Hf2ZrN (space group Cmmm); PBEsol+SOC; resistivity ρ at 300 K: 23.0 μΩ-cm